Relaxed structures from a DFT study of MeOH adsorbed on hydroxylated tetragonal SrTiO3(001), SrO-ended, with 3.3 OH that bridge two Sr and 3.3 lattice OH per nm²

They can include metastable forms and reference structures, such as a clean host or a free molecule. Learned potentials proposed many of the starting structures, and made any amorphous part.

A slab (CH20O65Sr24Ti16), relaxed in r2SCAN+rVV10 with the first 52 atoms held:
126
Lattice="11.0046 0 0 0 11.0046 0 0 0 30" pbc="T T F"
H 7.202 3.811 5.001
H 1.052 4.454 5.002
H 1.699 9.312 5
H 6.559 9.95 5.001
O 7.132 3.881 5.954
O 1.125 4.382 5.954
O 1.627 9.383 5.953
O 6.628 9.88 5.954
H 8.071 2.937 6.75
H 2.567 8.441 6.75
H 5.689 10.823 6.749
H 0.185 5.322 6.752
O 5.189 0.32 7.47
O 8.568 2.433 7.471
O 10.689 5.822 7.472
O 3.065 7.939 7.47
Sr 2.659 0.046 7.571
O 10.838 0.168 7.592
O 2.918 2.586 7.591
Sr 0.096 2.71 7.569
Sr 5.461 2.849 7.569
Sr 2.797 5.41 7.571
Sr 8.16 5.549 7.572
O 5.336 5.67 7.591
O 8.421 8.091 7.593
Sr 5.598 8.211 7.57
Sr 10.963 8.352 7.569
Sr 8.299 10.91 7.571
O 6.912 4.096 9.231
O 1.341 4.164 9.23
O 1.41 9.598 9.231
O 6.843 9.667 9.232
Ti 10.989 0.018 9.427
O 6.875 1.38 9.446
Ti 2.769 2.735 9.428
O 9.629 4.127 9.438
Ti 5.487 5.519 9.428
O 1.373 6.882 9.445
Ti 8.273 8.237 9.431
O 4.128 9.629 9.438
Ti 5.491 0.014 9.511
O 1.373 1.379 9.488
Ti 8.268 2.739 9.513
O 4.128 4.127 9.488
Ti 10.993 5.516 9.513
O 6.875 6.882 9.488
Ti 2.765 8.243 9.513
O 9.63 9.63 9.49
O 4.135 1.363 9.721
O 9.615 1.387 9.721
O 4.112 6.889 9.72
O 9.636 6.866 9.723
Sr 2.704 0.042 11.434
Sr 0.053 2.721 11.438
Sr 5.463 2.804 11.435
O 2.604 2.906 11.431
O 8.106 2.901 11.432
O 0.145 5.346 11.429
O 5.647 5.332 11.421
Sr 2.785 5.456 11.432
Sr 8.2 5.537 11.426
Sr 5.551 8.216 11.428
Sr 10.971 8.305 11.442
O 2.605 8.422 11.435
O 8.099 8.427 11.427
O 0.15 10.838 11.439
O 5.649 10.855 11.437
Sr 8.299 10.955 11.433
O 4.117 6.895 13.145
O 9.634 6.867 13.126
O 4.149 1.366 13.18
O 9.615 1.38 13.155
Ti 5.503 0.008 13.339
O 1.389 1.371 13.347
Ti 8.275 2.753 13.345
O 6.865 6.867 13.316
Ti 0.001 0.016 13.44
O 6.882 1.372 13.436
Ti 2.764 2.746 13.434
O 4.118 4.131 13.371
O 9.625 4.13 13.426
Ti 5.483 5.527 13.421
Ti 10.995 5.543 13.355
O 1.389 6.861 13.39
Ti 2.752 8.246 13.362
Ti 8.268 8.227 13.431
O 4.121 9.639 13.445
O 9.623 9.627 13.43
O 6.904 4.084 13.619
O 1.334 4.157 13.632
O 6.842 9.663 13.626
O 1.396 9.58 13.658
O 8.309 8.009 15.249
Sr 2.677 0.059 15.284
O 10.89 0.214 15.27
O 2.908 2.592 15.276
Sr 0.106 2.724 15.299
Sr 5.452 2.841 15.279
Sr 2.795 5.41 15.292
Sr 8.145 5.516 15.294
O 5.35 5.667 15.263
Sr 5.603 8.193 15.276
Sr 8.331 10.961 15.252
O 5.232 0.29 15.445
O 8.579 2.46 15.402
O 10.686 5.859 15.385
O 3.061 7.924 15.394
Sr 10.876 8.438 15.454
H 8.062 2.932 16.13
H 0.177 5.355 16.104
H 2.58 8.455 16.104
H 5.746 10.782 16.114
O 7.096 3.844 16.925
O 1.116 4.405 16.912
O 1.709 9.443 16.946
O 6.745 9.746 17.029
H 8.341 9.348 17.33
O 9.34 9.464 17.341
H 7.156 3.802 17.88
H 1.04 4.484 17.864
H 1.822 9.29 17.886
H 6.405 10.005 17.89
H 10.726 10.744 18.09
H 9.057 0.353 18.181
C 9.691 10.465 18.285
H 9.593 10.098 19.312

A slab (CH20O65Sr24Ti16), relaxed in r2SCAN+rVV10 with the first 52 atoms held:
126
Lattice="11.0046 0 0 0 11.0046 0 0 0 30" pbc="T T F"
H 7.202 3.811 5.001
H 1.052 4.454 5.002
H 1.699 9.312 5
H 6.559 9.95 5.001
O 7.132 3.881 5.954
O 1.125 4.382 5.954
O 1.627 9.383 5.953
O 6.628 9.88 5.954
H 8.071 2.937 6.75
H 2.567 8.441 6.75
H 5.689 10.823 6.749
H 0.185 5.322 6.752
O 5.189 0.32 7.47
O 8.568 2.433 7.471
O 10.689 5.822 7.472
O 3.065 7.939 7.47
Sr 2.659 0.046 7.571
O 10.838 0.168 7.592
O 2.918 2.586 7.591
Sr 0.096 2.71 7.569
Sr 5.461 2.849 7.569
Sr 2.797 5.41 7.571
Sr 8.16 5.549 7.572
O 5.336 5.67 7.591
O 8.421 8.091 7.593
Sr 5.598 8.211 7.57
Sr 10.963 8.352 7.569
Sr 8.299 10.91 7.571
O 6.912 4.096 9.231
O 1.341 4.164 9.23
O 1.41 9.598 9.231
O 6.843 9.667 9.232
Ti 10.989 0.018 9.427
O 6.875 1.38 9.446
Ti 2.769 2.735 9.428
O 9.629 4.127 9.438
Ti 5.487 5.519 9.428
O 1.373 6.882 9.445
Ti 8.273 8.237 9.431
O 4.128 9.629 9.438
Ti 5.491 0.014 9.511
O 1.373 1.379 9.488
Ti 8.268 2.739 9.513
O 4.128 4.127 9.488
Ti 10.993 5.516 9.513
O 6.875 6.882 9.488
Ti 2.765 8.243 9.513
O 9.63 9.63 9.49
O 4.135 1.363 9.721
O 9.615 1.387 9.721
O 4.112 6.889 9.72
O 9.636 6.866 9.723
Sr 2.704 0.043 11.433
Sr 0.053 2.721 11.438
Sr 5.464 2.804 11.435
O 2.604 2.906 11.432
O 8.107 2.901 11.432
O 0.145 5.346 11.429
O 5.647 5.333 11.421
Sr 2.785 5.456 11.431
Sr 8.2 5.537 11.426
Sr 5.551 8.216 11.428
Sr 10.971 8.305 11.441
O 2.605 8.422 11.435
O 8.1 8.427 11.427
O 0.15 10.838 11.439
O 5.649 10.855 11.437
Sr 8.299 10.955 11.433
O 4.117 6.896 13.144
O 9.635 6.867 13.126
O 4.15 1.366 13.18
O 9.615 1.38 13.155
Ti 5.504 0.008 13.339
O 1.389 1.371 13.347
Ti 8.276 2.753 13.345
O 6.866 6.867 13.316
Ti 0.002 0.016 13.44
O 6.882 1.371 13.436
Ti 2.764 2.746 13.434
O 4.118 4.131 13.371
O 9.625 4.13 13.427
Ti 5.484 5.527 13.421
Ti 10.996 5.543 13.355
O 1.39 6.861 13.389
Ti 2.753 8.246 13.362
Ti 8.269 8.227 13.431
O 4.121 9.639 13.445
O 9.623 9.627 13.43
O 6.904 4.084 13.619
O 1.334 4.157 13.632
O 6.842 9.662 13.626
O 1.396 9.579 13.658
O 8.309 8.01 15.249
Sr 2.678 0.059 15.283
O 10.891 0.214 15.27
O 2.908 2.592 15.276
Sr 0.106 2.723 15.299
Sr 5.453 2.841 15.279
Sr 2.796 5.41 15.291
Sr 8.146 5.516 15.294
O 5.35 5.668 15.263
Sr 5.604 8.194 15.276
Sr 8.332 10.961 15.252
O 5.233 0.29 15.446
O 8.579 2.459 15.402
O 10.687 5.859 15.385
O 3.061 7.923 15.394
Sr 10.877 8.437 15.453
H 8.062 2.931 16.13
H 0.177 5.355 16.105
H 2.581 8.455 16.104
H 5.748 10.782 16.115
O 7.096 3.844 16.924
O 1.116 4.404 16.912
O 1.711 9.443 16.946
O 6.749 9.748 17.03
H 8.345 9.35 17.332
O 9.345 9.463 17.341
H 7.154 3.803 17.88
H 1.044 4.484 17.864
H 1.827 9.287 17.885
H 6.408 10.007 17.89
H 10.742 10.734 18.086
H 9.078 0.359 18.172
C 9.704 10.465 18.281
H 9.601 10.104 19.31

A slab (CH20O65Sr24Ti16), relaxed in r2SCAN+rVV10 with the first 52 atoms held:
126
Lattice="11.0046 0 0 0 11.0046 0 0 0 30" pbc="T T F"
H 7.202 3.811 5.001
H 1.052 4.454 5.002
H 1.699 9.312 5
H 6.559 9.95 5.001
O 7.132 3.881 5.954
O 1.125 4.382 5.954
O 1.627 9.383 5.953
O 6.628 9.88 5.954
H 8.071 2.937 6.75
H 2.567 8.441 6.75
H 5.689 10.823 6.749
H 0.185 5.322 6.752
O 5.189 0.32 7.47
O 8.568 2.433 7.471
O 10.689 5.822 7.472
O 3.065 7.939 7.47
Sr 2.659 0.046 7.571
O 10.838 0.168 7.592
O 2.918 2.586 7.591
Sr 0.096 2.71 7.569
Sr 5.461 2.849 7.569
Sr 2.797 5.41 7.571
Sr 8.16 5.549 7.572
O 5.336 5.67 7.591
O 8.421 8.091 7.593
Sr 5.598 8.211 7.57
Sr 10.963 8.352 7.569
Sr 8.299 10.91 7.571
O 6.912 4.096 9.231
O 1.341 4.164 9.23
O 1.41 9.598 9.231
O 6.843 9.667 9.232
Ti 10.989 0.018 9.427
O 6.875 1.38 9.446
Ti 2.769 2.735 9.428
O 9.629 4.127 9.438
Ti 5.487 5.519 9.428
O 1.373 6.882 9.445
Ti 8.273 8.237 9.431
O 4.128 9.629 9.438
Ti 5.491 0.014 9.511
O 1.373 1.379 9.488
Ti 8.268 2.739 9.513
O 4.128 4.127 9.488
Ti 10.993 5.516 9.513
O 6.875 6.882 9.488
Ti 2.765 8.243 9.513
O 9.63 9.63 9.49
O 4.135 1.363 9.721
O 9.615 1.387 9.721
O 4.112 6.889 9.72
O 9.636 6.866 9.723
Sr 2.697 0.045 11.429
Sr 0.048 2.707 11.434
Sr 5.468 2.806 11.434
O 2.598 2.913 11.426
O 8.111 2.905 11.43
O 0.146 5.343 11.424
O 5.656 5.359 11.435
Sr 2.787 5.458 11.436
Sr 8.2 5.538 11.434
Sr 5.551 8.213 11.434
Sr 10.965 8.31 11.431
O 2.622 8.418 11.438
O 8.095 8.413 11.433
O 5.634 10.833 11.436
O 0.153 10.856 11.432
Sr 8.296 10.955 11.439
O 4.121 1.347 13.149
O 9.636 6.863 13.145
O 9.616 1.374 13.172
O 4.104 6.894 13.178
Ti 10.993 5.506 13.339
Ti 2.755 8.262 13.349
Ti 5.515 0.03 13.354
Ti 10.999 0.011 13.447
O 1.363 1.401 13.369
O 6.871 1.383 13.372
Ti 8.274 2.74 13.352
Ti 2.769 2.751 13.423
O 4.139 4.126 13.353
O 9.635 4.11 13.406
Ti 5.48 5.524 13.441
O 1.366 6.881 13.396
O 6.867 6.886 13.378
Ti 8.261 8.239 13.438
O 9.633 9.629 13.379
O 4.132 9.61 13.506
O 6.921 4.1 13.64
O 1.35 4.169 13.618
O 1.416 9.614 13.593
O 6.849 9.668 13.64
Sr 10.969 8.262 15.233
Sr 2.737 0.121 15.254
O 10.907 0.126 15.3
O 2.934 2.632 15.262
Sr 0.096 2.7 15.294
Sr 5.474 2.879 15.316
Sr 2.774 5.401 15.313
Sr 8.158 5.56 15.305
O 5.322 5.668 15.281
O 8.417 8.086 15.27
Sr 5.549 8.214 15.29
Sr 8.317 10.872 15.332
O 5.267 0.37 15.381
O 8.558 2.41 15.392
O 10.686 5.767 15.366
O 2.867 7.926 15.446
H 8.08 2.927 16.116
H 0.183 5.282 16.104
H 5.707 10.831 16.11
H 2.81 8.554 16.215
O 7.159 3.892 16.916
O 1.098 4.358 16.912
O 6.607 9.843 16.912
O 2.641 9.82 17.303
H 1.273 9.26 17.642
O 0.342 8.819 17.659
H 7.227 3.832 17.87
H 1.004 4.492 17.856
H 6.502 9.927 17.861
H 10.529 10.714 17.904
H 9.405 9.337 18.053
H 3.2 9.774 18.081
C 10.417 9.689 18.278
H 10.538 9.695 19.367

A slab (CH20O65Sr24Ti16), relaxed in r2SCAN+rVV10 with the first 52 atoms held:
126
Lattice="11.0046 0 0 0 11.0046 0 0 0 30" pbc="T T F"
H 7.202 3.811 5.001
H 1.052 4.454 5.002
H 1.699 9.312 5
H 6.559 9.95 5.001
O 7.132 3.881 5.954
O 1.125 4.382 5.954
O 1.627 9.383 5.953
O 6.628 9.88 5.954
H 8.071 2.937 6.75
H 2.567 8.441 6.75
H 5.689 10.823 6.749
H 0.185 5.322 6.752
O 5.189 0.32 7.47
O 8.568 2.433 7.471
O 10.689 5.822 7.472
O 3.065 7.939 7.47
Sr 2.659 0.046 7.571
O 10.838 0.168 7.592
O 2.918 2.586 7.591
Sr 0.096 2.71 7.569
Sr 5.461 2.849 7.569
Sr 2.797 5.41 7.571
Sr 8.16 5.549 7.572
O 5.336 5.67 7.591
O 8.421 8.091 7.593
Sr 5.598 8.211 7.57
Sr 10.963 8.352 7.569
Sr 8.299 10.91 7.571
O 6.912 4.096 9.231
O 1.341 4.164 9.23
O 1.41 9.598 9.231
O 6.843 9.667 9.232
Ti 10.989 0.018 9.427
O 6.875 1.38 9.446
Ti 2.769 2.735 9.428
O 9.629 4.127 9.438
Ti 5.487 5.519 9.428
O 1.373 6.882 9.445
Ti 8.273 8.237 9.431
O 4.128 9.629 9.438
Ti 5.491 0.014 9.511
O 1.373 1.379 9.488
Ti 8.268 2.739 9.513
O 4.128 4.127 9.488
Ti 10.993 5.516 9.513
O 6.875 6.882 9.488
Ti 2.765 8.243 9.513
O 9.63 9.63 9.49
O 4.135 1.363 9.721
O 9.615 1.387 9.721
O 4.112 6.889 9.72
O 9.636 6.866 9.723
Sr 2.699 0.041 11.436
Sr 0.048 2.718 11.432
Sr 5.463 2.8 11.432
O 2.597 2.9 11.431
O 8.091 2.903 11.435
O 0.153 5.355 11.429
O 5.67 5.355 11.438
Sr 2.782 5.45 11.438
Sr 8.204 5.538 11.442
Sr 5.553 8.208 11.431
Sr 10.972 8.308 11.425
O 2.607 8.407 11.432
O 8.081 8.409 11.427
O 0.172 10.862 11.421
O 5.649 10.856 11.437
Sr 8.291 10.957 11.43
O 9.613 1.387 13.145
O 9.642 6.874 13.126
O 4.138 1.355 13.18
O 4.124 6.894 13.154
Ti 5.496 0 13.338
O 4.133 4.116 13.346
Ti 2.751 8.233 13.345
O 9.64 9.643 13.315
Ti 10.981 0.02 13.421
O 1.373 1.386 13.372
O 6.869 1.383 13.44
Ti 2.758 2.74 13.434
Ti 8.263 2.752 13.362
O 9.646 4.115 13.395
Ti 5.487 5.502 13.44
Ti 10.966 5.513 13.355
O 1.374 6.883 13.421
O 6.882 6.885 13.431
Ti 8.281 8.24 13.431
O 4.131 9.627 13.441
O 1.346 4.17 13.632
O 1.419 9.604 13.619
O 6.845 9.666 13.627
O 6.928 4.107 13.657
O 8.5 8.2 15.249
Sr 2.664 0.052 15.278
O 10.84 0.153 15.263
O 2.913 2.597 15.276
Sr 0.092 2.707 15.291
Sr 5.446 2.827 15.283
Sr 2.779 5.396 15.3
O 5.288 5.618 15.27
Sr 5.546 8.177 15.252
Sr 10.993 8.364 15.295
Sr 8.315 10.904 15.276
O 5.216 0.274 15.445
O 8.582 2.44 15.394
O 10.652 5.825 15.385
O 3.041 7.926 15.401
Sr 8.072 5.633 15.453
H 8.053 2.923 16.104
H 0.149 5.327 16.105
H 2.572 8.446 16.13
H 5.727 10.763 16.114
O 7.067 3.796 16.946
O 1.097 4.385 16.912
O 1.663 9.415 16.924
O 6.76 9.762 17.03
O 7.043 7.168 17.341
H 7.157 8.167 17.33
H 7.222 3.681 17.885
H 1.016 4.458 17.864
H 1.707 9.355 17.88
H 6.5 10.103 17.89
H 5.772 5.776 18.095
H 5.138 7.438 18.162
C 6.038 6.816 18.28
H 6.394 6.932 19.309
